First-principles data

r2SCAN predicts that tetragonal Sr2Ir4InGe3 [P-4m2, No. 115] has an electric field gradient Vzz at Sr of 2.71 ×10²¹ V/m², an EFG asymmetry parameter η at the Sr site of 0.02, an abs(CQ) for Sr of 20.0 MHz, a highest pure quadrupole resonance frequency of strontium of 3.33 MHz, an electric field gradient Vzz at In of -4.73 ×10²¹ V/m² and an EFG asymmetry parameter η at the In site of 0.00.